At the PBEsol level, Hg2SSe (space group P3m1) shows a lowest optical phonon frequency at Γ (imaginary shown as negative) of 20.74 1/cm.
At the TPSS level, a Hf dopant on a Ti site (next to 3 C and 3 N) in Ti3CN2 (space group P-3m1) (1-in-12 replacement) shows a N(E) within ~0.4 eV of EF of 0.359 states/eV per atom.
According to PBEsol, LiAg2Cd (space group Fm-3m) has a cell length a of 6.468 Å, a crystallographic density Dx of 8.226 g/cm³, an average distance from each atom to its closest neighbor of 2.801 Å and a shortest interatomic contact of 2.801 Å.
At the PET-OMat-S (machine-learned potential) level, TaNb5N6 (space group P-6m2) shows a Voigt–Reuss–Hill shear modulus of 212.9 GPa, a Hill-averaged Young's modulus of 523.0 GPa, an elastic stiffness constant C11 of 586.4 GPa, an elastic stiffness constant C12 of 184.0 GPa, an elastic stiffness constant C13 of 151.4 GPa and an elastic stiffness constant C33 of 754.2 GPa.